First-principles data

Calculations on the reaction [C4H9S]* + ZrCl4 → Cl* + [C4H9S]ZrCl3* at a full inhibitor layer of butanethiol (bound by BuSH → C4H9S* + ½ H2; 6.1 per nm²), less one molecule per cell, on clean W(110) (1.48 nm² supercell, gas pressure 10 Pa) with transition-state theory on optB88-vdW//r²SCAN+rVV10 (remark: not checked against measurements; from a constrained structure, not a true saddle; the reference layer relaxed to a lower form; the top may be a constrained point on the way into the layer; with estimated vibrations) yield an Arrhenius activation energy of the reaction from the adsorbed state at 250 °C of 1.00 eV, a decadic logarithm of the rate coefficient in s⁻¹ for reaction out of the adsorbed state at 250 °C of 2.5, a base-10 logarithm of the reverse rate coefficient in s⁻¹ at 250 °C of -2.5 and a base-10 logarithm of the reactive sticking coefficient, 250 °C of -8.9.
Calculations on the reaction RuO4 → RuO3* + O* at a full inhibitor layer of butyl(dimethylamino)dimethylsilane (bound by SiMe2(nBu)(NMe2) → SiC8H20N* + ½ H2; 1.3 per nm²), less one molecule per cell, on clean Cu(111) (1.48 nm² supercell, gas pressure 10 Pa) with transition-state theory on rev-vdW-DF2//r²SCAN+rVV10 (remark: not checked against measurements; with estimated vibrations) yield an Arrhenius activation energy of the reaction from the adsorbed state at 250 °C of 0.80 eV, a decadic logarithm of the rate coefficient in s⁻¹ for reaction out of the adsorbed state at 250 °C of 5.5, a base-10 logarithm of the reverse rate coefficient in s⁻¹ at 250 °C of 9.0 and a log10 of the one-way (forward) rate per site in s⁻¹ at 250 °C, with no reverse reaction of 4.2.
With transition-state theory on HSE06-D3(BJ)//r²SCAN+rVV10, we obtain for the reaction Ru(acac)(CO)2* + H2 → RuH(CO)2* + Hacac on amorphous SiO2 with 4.1 OH per nm², carrying the product of O-H* + Ru(acac)2(CO)2 → O-Ru(acac)(CO)2* + Hacac (1.45 nm² supercell, gas pressure 10 Pa) (remark: not checked against measurements; one patch of a glass that a learned potential made; the precursor's own reaction is doubtful; the slab has a lower form) an Arrhenius activation energy of the reaction from the adsorbed state at 250 °C of 0.78 eV, a decadic logarithm of the rate coefficient in s⁻¹ for reaction out of the adsorbed state at 250 °C of 4.7, a base-10 logarithm of the reverse rate coefficient in s⁻¹ at 250 °C of 1.7, an Arrhenius activation energy of the gaseous product's desorption step, 250 °C of 1.59 eV, a lg(k_des/s⁻¹) for gaseous product desorption, T = 250 °C of 3.0 and a base-10 logarithm of the reactive sticking coefficient, 250 °C of -5.3.
Calculations on the reaction C4H3S* + H2 → thiophene + H* at a full inhibitor layer of thiophene (bound by thiophene → C4H3S* + ½ H2; 3.9 per nm²) on clean (100)-oriented TiN surface (1.78 nm² supercell, gas pressure 10 Pa) with transition-state theory on optB88-vdW//r²SCAN+rVV10 (remark: r2SCAN+rVV10 missed its lab check on layers' densities and losses) yield an Arrhenius activation energy of the reaction from the adsorbed state at 250 °C of 0.61 eV, a decadic logarithm of the rate coefficient in s⁻¹ for reaction out of the adsorbed state at 250 °C of 5.8, a base-10 logarithm of the reverse rate coefficient in s⁻¹ at 250 °C of 7.4 and a base-10 logarithm of the reactive sticking coefficient, 250 °C of -8.0.
Calculations on the reaction C6H6N* + H2O → aniline + OH* at a full inhibitor layer of aniline (bound by aniline + OH* → C6H6N* + H2O; 4.2 per nm²) on a-HfO2 with a surface OH coverage of 6.7 per nm² (1.19 nm² supercell, gas pressure 10 Pa) with transition-state theory on rev-vdW-DF2//r²SCAN+rVV10 (remark: r2SCAN+rVV10 missed its lab check on layers' densities and losses; a higher saddle may lie on the way; one patch of a glass that a learned potential made) yield an Arrhenius activation energy of the reaction from the adsorbed state at 250 °C of 0.62 eV, a decadic logarithm of the rate coefficient in s⁻¹ for reaction out of the adsorbed state at 250 °C of 6.4, a base-10 logarithm of the reverse rate coefficient in s⁻¹ at 250 °C of 8.4 and a base-10 logarithm of the reactive sticking coefficient, 250 °C of -2.3.
Calculations on the reaction HfCl4 → HfCl3* + Cl* on Al2O3 (amorphous, 7.2 surface F per nm²) (1.11 nm² supercell, gas pressure 10 Pa) with transition-state theory on ωB97M-V//r²SCAN+rVV10 (remark: r2SCAN+rVV10 missed its lab check on sticking probabilities; an unconfirmed saddle; includes a rearrangement of the surface; one patch of a glass that a learned potential made; the slab has a lower form; with estimated vibrations) yield an Arrhenius activation energy of the reaction from the adsorbed state at 250 °C of 0.23 eV and a decadic logarithm of the rate coefficient in s⁻¹ for reaction out of the adsorbed state at 250 °C of 11.2.
Calculations on the reaction Co(iPr-amd)2 → C16H33CoN4* + H* (by C-H scission; Co(iPr-amd)2 = bis(N,N'-diisopropylacetamidinato)cobalt) on clean Ru(0001) (1.57 nm² supercell, gas pressure 10 Pa) with transition-state theory on r²SCAN+rVV10 (remark: this method missed its lab check on sticking probabilities; the adsorbed molecule has a nearly broken bond) yield an Arrhenius activation energy of the reaction from the adsorbed state at 250 °C of 0.33 eV, a log10(A / s⁻¹) for the reaction from the adsorbed state at 250 °C of 13.0 and a decadic logarithm of the rate coefficient in s⁻¹ for reaction out of the adsorbed state at 250 °C of 9.9.
With transition-state theory on r²SCAN+rVV10, we obtain for the reaction N-H* + MoO2Cl2 → N-MoO2Cl* + HCl at a full inhibitor layer of butanethiol (bound by BuSH + NH2* → C4H9S* + NH3; 3.4 per nm²), less one molecule per cell, on NH2/H-terminated Si(100)-(2×1) (one of each per dimer, all NH2 on the same side of the dimer row) (1.18 nm² supercell, gas pressure 10 Pa) (remark: not checked against measurements; an unconfirmed saddle; with estimated vibrations) an Arrhenius activation energy of the reaction from the adsorbed state at 400 °C of 1.36 eV, a log10(A / s⁻¹) for the reaction from the adsorbed state at 400 °C of 13.2, a decadic logarithm of the rate coefficient in s⁻¹ for reaction out of the adsorbed state at 400 °C of 3.0 and a base-10 logarithm of the reactive sticking coefficient, 400 °C of -6.2.
Calculations on the reaction Hf(NMe2)4 → C8H23HfN4* + H* (by C-H scission; Hf(NMe2)4 = tetrakis(dimethylamido)hafnium) at a full inhibitor layer of aniline (bound by aniline → aniline*; 1.3 per nm²), less one molecule per cell, on clean Ir(111) (1.59 nm² supercell, gas pressure 10 Pa) with transition-state theory on r²SCAN+rVV10 (remark: not checked against measurements; with estimated vibrations) yield an Arrhenius activation energy of the reaction from the adsorbed state at 250 °C of 0.52 eV, a log10(A / s⁻¹) for the reaction from the adsorbed state at 250 °C of 13.1, a decadic logarithm of the rate coefficient in s⁻¹ for reaction out of the adsorbed state at 250 °C of 8.1, a base-10 logarithm of the reverse rate coefficient in s⁻¹ at 250 °C of 4.3 and a base-10 logarithm of the reactive sticking coefficient, 250 °C of 0.0.
With transition-state theory on optB88-vdW//r²SCAN+rVV10, we obtain for the reaction Ru(dmbd)(CO)3 → RuC9H10O3* (in which the surface's O-H bond parts; Ru(dmbd)(CO)3 = tricarbonyl(2,3-dimethylbutadiene)ruthenium) on hydroxylated w-ZnO(0001) with 5.6 bridging OH nm⁻² (1.08 nm² supercell, gas pressure 10 Pa) (remark: r2SCAN+rVV10 missed its lab check on sticking probabilities; a lower, reacted state exists; the polar slab has an unscreened field) an Arrhenius activation energy of the reaction from the adsorbed state at 250 °C of 0.56 eV, a decadic logarithm of the rate coefficient in s⁻¹ for reaction out of the adsorbed state at 250 °C of 6.4, a base-10 logarithm of the reverse rate coefficient in s⁻¹ at 250 °C of 6.7 and a log10 of the one-way (forward) rate per site in s⁻¹ at 250 °C, with no reverse reaction of -0.1.
Calculations on the reaction Mo(PhEt)2 → Mo(PhEt)* + PhEt (Mo(PhEt)2 = bis(ethylbenzene)molybdenum) on OH-terminated a-MoO3 (4.1 OH/nm²) as a model for molybdenum native oxide (1.46 nm² supercell, gas pressure 10 Pa) with transition-state theory on r²SCAN+rVV10 (remark: this method missed its lab check on sticking probabilities; a lower path may exist; an upper limit; from a constrained structure, not a true saddle; one patch of a glass that a learned potential made; with estimated vibrations) yield an Arrhenius activation energy of the reaction from the adsorbed state at 250 °C of 1.10 eV, a log10(A / s⁻¹) for the reaction from the adsorbed state at 250 °C of 12.6, a decadic logarithm of the rate coefficient in s⁻¹ for reaction out of the adsorbed state at 250 °C of 2.0 and a base-10 logarithm of the reactive sticking coefficient, 250 °C of 0.0.
Calculations on the reaction C8H18O3P* + H2O → OctPO3H2 + OH* at a full inhibitor layer of octylphosphonic acid (bound by OctPO3H2 + NH2* → PC8H18O3* + NH3; 4.3 per nm²) on amorphous Si3N4 with 4.3 NH2 and 4.3 NH per nm² (1.16 nm² cell, gas at 10 Pa) with transition-state theory on r²SCAN+rVV10 (remark: this method missed its lab check on layers' densities and losses; its edge-sharing tetrahedra may be unusually reactive; one patch of a glass that a learned potential made; the slab has a lower form) yield an Arrhenius activation energy of the reaction from the adsorbed state at 250 °C of 1.18 eV, a log10(A / s⁻¹) for the reaction from the adsorbed state at 250 °C of 13.3, a decadic logarithm of the rate coefficient in s⁻¹ for reaction out of the adsorbed state at 250 °C of 1.9, a base-10 logarithm of the reverse rate coefficient in s⁻¹ at 250 °C of 3.4, an Arrhenius activation energy of the gaseous product's desorption step, 250 °C of 1.93 eV and a log10 of the pre-exponential of the product desorption step in s⁻¹ at 250 °C of 21.9.